First-principles data

Crystal  Symmetry  System  Theory  Result
Ta5BaO8  P4/m  neutral vacancy on the O sublattice (VO) (site 2 of 2), 28-atom simulation cell  hybrid DFT (HSE06)  average DOS within approximately ±0.4 eV of the Fermi level 0.129 states/eV per atom
GaPtSc  Pnma  (010) surface, thickness t = 8.7 Å  hybrid DFT (HSE06)  WF 4.41 eV
NbZr3O  Pm-3m  S-on-O substitution (SO), substituted fraction x = 1/8  DFT (PBEsol)  average DOS within approximately ±0.4 eV of the Fermi level 0.886 states/eV per atom
CsCl-type CoSi  Pm-3m  W substituting for Co, 1 in 16  DFT (r2SCAN)  substitutional energy 1.25 eV
Al3NiPt2  P-4m2  -  DFT (r2SCAN)  lattice parameter a 4.067 Å; lattice parameter c 5.971 Å
AlZr3C2 MAX phase  -  Mn-on-Zr substitution (MnZr) (6-fold site), substituted fraction x = 1/18  DFT (PBEsol)  substitutional energy 3.89 eV
Cs2PdS2  Cmc21  (100) surface, 5.5 Å film  DFT (PBEsol)  calculated E_gap 0.00 eV
Rh2Zr  Pnma  (100) surface, thickness t = 8.3 Å  MACE-MPA-0 (machine-learned potential)  E_surf 2.06 J/m2
SnAgMn2Se4  I-42m  In-on-Sn substitution (InSn), substituted fraction x = 1/4  DFT (r2SCAN)  average DOS within approximately ±0.4 eV of the Fermi level 0.193 states/eV per atom; spin polarization around the Fermi energy -5.06 %; total spin moment m_s of the cell 0.774 μB; maximum site-projected spin moment 4.338 μB
Ga3Pd2RhMg3  P-62m  neutral Rh antisite on the Ga site (RhGa), 27-atom simulation cell  HISS  average DOS within approximately ±0.4 eV of the Fermi level 0.318 states/eV per atom
Al5Ni2Ti  I4/mmm  neutral C interstitial defect (C_i), 32-atom simulation cell  DFT (LDA)  average DOS within approximately ±0.4 eV of the Fermi level 0.320 states/eV per atom
Sn2AgMgSr  I-4m2  (100) surface, thickness t = 9.2 Å  DFT (PBEsol)  WF 3.56 eV